DFT results

According to DFT (PBEsol), alpha-lithium boron nitride (at 10 GPa) has a lowest Γ-point phonon frequency excluding acoustic modes (imaginary reported as negative) of 119.0 cm⁻¹.
According to DFT (r2SCAN), ordered In0.4Ga0.2Al0.4Sb (Imm2) has a lowest Γ-point phonon frequency excluding acoustic modes (imaginary reported as negative) of 41.38 cm⁻¹.
At the PET-OMat-S (machine-learned potential) level, KNaLiSb (potassium sodium lithium antimonide) (R3m) shows a lowest Γ-point phonon frequency excluding acoustic modes (imaginary reported as negative) of 76.30 cm⁻¹, a directionally averaged lattice thermal conductivity κL at room temperature of 1.533 W/mK, a 300 K lattice thermal conductivity (LTC) transverse to the c axis of 1.926 W/mK, a c-axis phonon thermal conductivity κph at room temperature of 0.747 W/mK and a direction-averaged lattice contribution to the thermal conductivity at room temperature with every element isotopically pure of 1.539 W/mK.
According to PET-OMAD-S (machine-learned potential), ordered Hg0.2Zn0.8S0.8Se0.2 (R3m) has a lowest Γ-point phonon frequency excluding acoustic modes (imaginary reported as negative) of 17.80 cm⁻¹.
At the DFT (PBEsol) level, the Ti-Rh-Co compound TiRhCo2 (I4/mmm) (at 4.5 GPa) shows a lowest Γ-point phonon frequency excluding acoustic modes (imaginary reported as negative) of 161.6 cm⁻¹.
According to DFT (r2SCAN), CsK2Ag3Sb2 (cesium potassium silver antimonide) (R-3m) (on the lattice of RbK2Ag3Sb2) has a lowest Γ-point phonon frequency excluding acoustic modes (imaginary reported as negative) of 52.35 cm⁻¹, an average electronic part of the relative permittivity of 7.688 and a static refractive index n(0) averaged over directions of 2.773.
At the DFT (PBEsol) level, RbVTe3 (rubidium vanadium telluride) (C2221) (on the lattice of CsVTe3) shows a lowest Γ-point phonon frequency excluding acoustic modes (imaginary reported as negative) of 27.09 cm⁻¹.
At the DFT (r2SCAN) level, Rb2AlF6 (rubidium aluminum fluoride) (P-3m1) (on the lattice of K2AlF6) shows a lowest Γ-point phonon frequency excluding acoustic modes (imaginary reported as negative) of 61.76 cm⁻¹.